Calculated properties

[OFR2] Sc6Ga2N (Fm-3m) (remark: doubtful: it includes the strain energy of another functional's geometry): energy of formation = -0.82 eV per atom
[PBEsol] Mg3BeSTe3 (R3m): energy of formation = -0.79 eV per atom
[LDA] Sc3Co (P63/mmc) (remark: doubtful: it includes the strain energy of another functional's geometry): energy of formation = -0.03 eV per atom
[HSE06] ordered Ga0.6Al0.4As0.2P0.8 (Imm2): energy of formation = -0.58 eV per atom